Calculated properties

amorphous indium-gallium oxide (2:1 In:Ga), In atom (bonded to 5 O; 3.91 Å from the defect) at interstitial H (charge -1; as H on metal; nearest metals In at 1.8 Å, In at 2.0 Å, Ga at 2.4 Å, Ga at 3.3 Å and Ga at 3.6 Å) by DFT-r2SCAN (remark: not checked against measurements; a learned potential made the glass; usually not the lowest form at this charge; without the cell's charged background, about 0.2 eV higher per unit of positive charge; with the core hole its sign may differ) → initial-state In 1s core-level shift (CLS) from the mean In binding energy in the defect-free film 0.30 eV, In 1s binding energy shift without final-state effects, relative to the same atom in the absence of the defect 0.19 eV